compound  space group  system  theory  remark  formation energy E$_{f}$ [eV]
KCaBr3  R-3  neutral Br vacancy, 30-atom cell, from the pure elements  DFT (r2SCAN)  -  4.51
Bi$_{2}$Se$_{3}$  P2$_{1}$/m  neutral point defect Se$_\text{Bi}$ (site 2 of 2), 40-atom cell, Se-rich  hybrid DFT (HSE06)  doubtful: it includes the strain energy of another functional's geometry  1.31
Ba$_{2}$MgAl$_{2}$As$_{4}$  C2/m  neutral point defect V$_\text{As}$ (3-fold site), 36-atom cell, from the pure elements  hybrid DFT (HSE06)  doubtful: it includes the strain energy of another functional's geometry  3.55
Ga6As5Sb  Pmm2  neutral As vacancy (site 2 of 3), 24-atom cell, from the pure elements  DFT (r2SCAN)  -  3.44